DFT results

Calculations on a surface Rh atom (bonded to H and 9 Rh; level with the adsorbate-free surface's top heavy atom; one of 4 alike) beside reacted H2Se (split into Se (on Rh) and 2 × H (on Rh)) on clean Rh(111) (at a coverage of 1.01/nm²) with r2SCAN ΔSCF on r2SCAN+rVV10 geometries (remark: its lab check passed, but had no case like this; other products may be lower) yield a Rh 3d5/2 core-electron binding energy (CEBE) from EF on a scale anchored to one measured line of 306.82 eV, a Rh 3d5/2 core-level shift with respect to the substrate line of -0.40 eV, an initial-state contribution to the Rh 3d5/2 core-level shift relative to the substrate peak of -0.45 eV and a Rh 3d5/2 final-state shift vs. the substrate line of 0.05 eV.